Calculated properties

compound  case  method  remark  ¹⁷O quadrupole coupling C_Q (eQV_zz/h) [MHz]  asymmetry η_Q of the quadrupole coupling tensor
amorphous-phase InGaZnO4  O atom (bonded to 2 Ga and 1 Zn; 3.50 Å from the defect) at an O vacancy holding one H (charge +1; as H on metal; the missing O was bonded to 2 In, 1 Ga and 1 Zn; nearest metals Ga at 1.7 Å, In at 2.4 Å, Zn at 2.6 Å, In at 2.8 Å and Zn at 3.2 Å)  DFT-r2SCAN  such values missed their lab check; a learned potential made the glass  5.23  0.56